Calculated properties

| Crystal | Space group | Functional | Remark | Result |
|---|---|---|---|---|
| HfB2 (10-11)/AlAs (110) Schottky contact | - | r²SCAN+rVV10 with HSE06 band edges | this method failed a lab check: a barrier's change between two metals on one substrate | Ec − EF at the interface 0.714 eV; EF − Ev at the interface 1.27 eV |
| NiSi2 (110) deposited on hexagonal MoTe2 (0001) | - | r²SCAN+rVV10 | this method failed a lab check: work of separation | work per unit area to separate the interface into two free surfaces 0.416 J/m2 |
| CuC3NH4I bilayer | - | r²SCAN+rVV10 | this method failed a lab check: normal stiffness | interlayer normal stiffness 33.0 GPa/nm |
| Fe3Ge | Fm-3m | r²SCAN | - | calculated bandgap energy 0.00 eV |
| 1L-PtTe2/1L-W0.5Mo0.5Te2 | - | r²SCAN+rVV10 with HSE06 band edges | this method failed a lab check: barrier for holes | valence band offset ΔEv (positive if lower in the top layer) -0.434 eV |
| HfN (100) deposited on AgInTe2 (001) | - | r²SCAN+rVV10 | this method failed a lab check: work of separation | work per unit area to separate the interface into two free surfaces 1.32 J/m2 |
| Pt (111) deposited on SnO2 (101) | - | r²SCAN+rVV10 | - | metal–substrate distance 1.88 angstrom |
| cubic CdSe (100) deposited on Ba2PdF6 (100) | - | r²SCAN+rVV10 | - | work per unit area to separate the interface into two free surfaces 0.916 J/m2; minimum atom–atom distance between film and substrate 2.26 angstrom; dipole-induced potential shift at the interface 0.0541 eV |